DFT results

Within HSE06, the Nb(Al) defect in α-Al2O3 (R-3c, No. 167) (charge -1, spin 3/2, about C3 symmetry, nucleus: Al with 6 O at 1.81 to 1.98 Å, 3.55 Å from the atom with the most spin, mean of 3 alike) is found to have an aluminum-27 nuclear quadrupole coupling eQV_zz/h of -4.51 MHz, an EFG asymmetry parameter η of 0.55, an integrated spin magnetization in the atom's Voronoi volume of 0.004 electrons, an atomic s spin population ρ_s (PAW sphere) of 0.002 electrons, a N_p↑ − N_p↓ in the atom's PAW sphere of 0.002 electrons and a N_d↑ − N_d↓ in the atom's PAW sphere of 0.001 electrons.

Within r2SCAN on HSE06 geometries, Hf on Al's site next to a vacancy of N in wurtzite AlN (P63mc) (charge +1, spin 1/2, about Cs symmetry, nucleus: Al with 4 N at 1.87 to 1.90 Å, 3.28 Å from the atom with the most spin, mean of 2 alike) is found to have an aluminum-27 nuclear quadrupole coupling eQV_zz/h of -2.66 MHz and an integrated spin magnetization in the atom's Voronoi volume of 0.003 electrons.